Calculated properties

[RPBE//r²SCAN+rVV10] initially bare Ge(100), with buckled dimers (p(2×2)), after adsorbing 9.4 Cl per nm², reaction Cl(g) → Cl(surface), 1.28 nm² cell (remark: r2SCAN+rVV10 missed its lab check on metals; a rebuilt layer, which a real surface needn't reach): mean energy of reaction for building up this coverage from zero = -2.68 eV
[HSE06//r²SCAN+rVV10] 4H polytype SiC(11-20), adsorbed F coverage 3.7 nm⁻² on the initially clean surface, reaction 1/2 F2(g) → F(surface), in-plane supercell area: 1.07 nm2 (remark: r2SCAN+rVV10 missed its lab check on metals): mean energy of reaction for building up this coverage from zero = -4.51 eV, mean reaction energy between 1.9 nm⁻² and this coverage = -4.49 eV